Within transition-state theory on r2SCAN+rVV10, the reaction Ru(EtCp)(dmpd) → C14H19Ru* + H* (by C-H scission; Ru(EtCp)(dmpd) = (2,4-dimethylpentadienyl)(ethylcyclopentadienyl)ruthenium) at a full inhibitor layer of trimethoxy(propyl)silane (bound by Si(nPr)(OMe)3 → SiC6H15O3* + ½ H2; 1.9 per nm²), less one molecule per cell, on bare Ru(0001) surface (1.57 nm² slab cell, gas phase at 10 Pa) (remark: not checked against measurements; assumes that the H is carried off; with estimated vibrations) is found to have a log₁₀ of the net reaction rate per surface site (s⁻¹) at 150 °C, side reactions ignored of 4.2, a log₁₀ of the net reaction rate per surface site (s⁻¹) at 250 °C, side reactions ignored of 4.1 and a log₁₀ of the net reaction rate per surface site (s⁻¹) at 350 °C, side reactions ignored of 4.1.

Within transition-state theory on optB88-vdW//r2SCAN+rVV10, the reaction [C6H3N3]H* + RuO4 → [C6H3N3]ORuO2(OH)* at a full inhibitor layer of benzotriazole (bound by benzotriazole → C6H4N3* + ½ H2; 4.7 per nm²) on bare Cu(111) surface (1.48 nm² slab cell, gas phase at 10 Pa) (remark: not checked against measurements; from a constrained structure, not a true saddle; the adsorbed precursor is ionized, so this holds only at about one per cell; with estimated vibrations) is found to have a log₁₀ of the net reaction rate per surface site (s⁻¹) at 150 °C, side reactions ignored of -0.8, a log₁₀ of the net reaction rate per surface site (s⁻¹) at 250 °C, side reactions ignored of -0.5 and a log₁₀ of the net reaction rate per surface site (s⁻¹) at 350 °C, side reactions ignored of -0.4.

Within transition-state theory on rev-vdW-DF2//r2SCAN+rVV10, the reaction [C3H9O3Si]* + HfCl4 → Cl* + [C3H9O3Si]HfCl3* at a full inhibitor layer of trimethoxy(phenyl)silane (bound by SiPh(OMe)3 → SiC9H13O3* + ½ H2; 1.3 per nm²) on bare W(110) (1.48 nm² cell, gas at 10 Pa) (remark: not checked against measurements; a lower path may exist; from a constrained structure, not a true saddle; the product can fall back, so it assumes a further step that takes 1 s; the top may be a constrained point on the way into the layer; with estimated vibrations) is found to have a log₁₀ of the net reaction rate per surface site (s⁻¹) at 150 °C, side reactions ignored of 2.0, a log₁₀ of the net reaction rate per surface site (s⁻¹) at 250 °C, side reactions ignored of -0.2 and a log₁₀ of the net reaction rate per surface site (s⁻¹) at 350 °C, side reactions ignored of -2.4.

The reaction Ru(tmm)(CO)3 → Ru(tmm)(CO)2* + CO (Ru(tmm)(CO)3 = tricarbonyl(trimethylenemethane)ruthenium) at a full inhibitor layer of CF3COOH (bound by CF3COOH + NH2* → C2O2F3* + NH3; 3.4 per nm²), less one molecule per cell, on a-Si₃N₄ with 4.3 NH₂/nm² and 4.3 NH/nm² (1.16 nm² slab cell, gas phase at 10 Pa) was studied in transition-state theory on optB88-vdW//r2SCAN+rVV10 (remark: not checked against measurements; an unconfirmed saddle; its edge-sharing tetrahedra may be unusually reactive; one patch of a glass that a learned potential made; the slab has a lower form; with estimated vibrations), where its log₁₀ of the net reaction rate per surface site (s⁻¹) at 150 °C, side reactions ignored equals -11.4, its log₁₀ of the net reaction rate per surface site (s⁻¹) at 250 °C, side reactions ignored equals -9.3 and its log₁₀ of the net reaction rate per surface site (s⁻¹) at 350 °C, side reactions ignored equals -7.8.